Computed values

EV93 gives the monoclinic Hf2Y2N3 (001) surface [C2/m] (10.9 Å film) a WF of 3.29 eV.

PBEsol+SOC predicts that the tetragonal ScGdSb (001) surface [P4/nmm] (8.2 Å film) has a WF of 2.49 eV.

HSE predicts that the (110) surface of CoNiCuAl3 [P4mm] (4.1 Å film) (remark: doubtful) has a WF of 4.61 eV.

GGA-PBEsol gives the monoclinic InAg4Au (100) surface [C2/m] (4.3 Å film) (remark: doubtful: the k-mesh, or the interpolation on it, may be too coarse) a WF of 4.24 eV.

r²SCAN gives the rhombohedral AlCu5AgPt (11-20) surface [R3m] (4.2 Å film) a WF of 4.62 eV.

r²SCAN predicts that the tetragonal NiFe2Mn (110) surface [P4mm] (5.2 Å film) has a WF of 4.46 eV.

r²SCAN+SOC predicts that the trigonal TaZr2C2N (11-20) surface [P3m1] (4.8 Å film) has a WF of 3.44 eV.

r²SCAN predicts that a thin (10-10)-oriented layer of Ga2Ag2MgSr (about 12 Å thick, with Hg for the outermost Ag) (remark: doubtful) has a WF of 4.24 eV.